Simulation summary

r²SCAN run on strontium niobium oxynitride (P4mm) finished: energy above the convex hull = 23 meV per atom, cohesive energy (E_coh) = 6.27 eV per atom, volumetric mass density = 5.36 g/cc
r²SCAN run on In8Ag3Sr3 (Immm) finished: dNN(Ag–In) = 2.92 Å, dNN(Sr–Ag) = 3.38 Å, dNN(Sr–In) = 3.46 Å
r²SCAN run on CaPd2As2 (P4/nmm) finished: ratio of absorption cross-section to particle volume for a small sphere suspended in water at wavelengths of 400 to 700 nm = 31 μm²/μm³, ratio of absorption cross-section to particle volume for a small sphere suspended in water at wavelengths of 700 to 1350 nm = 4.8 μm²/μm³
r²SCAN run on NaZn2HP2O8 (P-1) finished: hole mass 10° off the (010) normal = 4.2 m0, mh* along a = 6.9 m0